{"compound": "Mg₂Cu₃In", "space_group": "Cmmm, #65", "method": "PET-OMat-S (machine-learned potential)", "lowest zone-center optical phonon frequency (negative if imaginary) [cm-1]": 49.35}